[RPBE] AlBN2 in P3m1: energy of formation = -0.8 eV/atom
[PBEsol] HCdOCl in P6_3mc: energy of formation = -1.2 eV/atom; vs measured: formation enthalpy = -119 kcal/mol (298 K)
[PBEsol] Ca4AsPO in P4/mmm, superlattice with 2/2 periodicity: energy of formation = -1.7 eV/atom
[r²SCAN+D3(BJ)] Be4IBr6Cl in Pm, 1 + 1 superlattice: energy of formation = -1.3 eV/atom
[LAK] ordered Hf0.5Ti0.5Ta0.5Nb0.5N2 in P2/m, superlattice with 1/1 periodicity (remark: doubtful: it includes the strain energy of another functional's geometry): energy of formation = -1.4 eV/atom
[RPBE] WMoCo3Ni3 in P3m1, superlattice with 2/2 periodicity: energy of formation = 0.0 eV/atom
[r²SCAN] antifluorite dirubidium selenide in Fm-3m: energy of formation = -1.3 eV/atom
[PBEsol] η-AuSn4 in Ccce (remark: doubtful: it includes the strain energy of another functional's geometry): energy of formation = -0.1 eV/atom; vs measured: AuSn4 (η, Aea2): formation enthalpy = -38.7 kJ/mol (273 K)
[r²SCAN] Bi2SeTe2, free-standing 2D crystal (remark: doubtful: it includes the strain energy of another functional's geometry): energy of formation = -0.3 eV/atom
[PBEsol+D3(BJ)] NaLiZn3Te4 in P-43m, superlattice with 1/1 periodicity (remark: doubtful: it includes the strain energy of another functional's geometry): energy of formation = -0.4 eV/atom
[PBE+D3(BJ)] defect chalcopyrite cadmium aluminum sulfide (remark: doubtful: it includes the strain energy of another functional's geometry): energy of formation = -1.0 eV/atom
[PET-OMat-S (machine-learned potential)] Mo2Ni2Cu2AlIr in Pmmm, 2 + 2 superlattice: energy of formation = 0.0 eV/atom
[PET-MAD-S 1.6 (machine-learned potential)] SnPbSi4Ge6 in Pmm2, superlattice with 2/2 periodicity: energy of formation = 0.1 eV/atom
[SCAN] FeCoNi2B4 in Pmm2, superlattice with 1/1 periodicity (remark: doubtful: it includes the strain energy of another functional's geometry): energy of formation = -0.3 eV/atom
[PBE] PdCd2Zn in Pmm2: energy of formation = -0.2 eV/atom
[LDA] ordered Mg0.5Zn0.5O in P-4m2: energy of formation = -2.3 eV/atom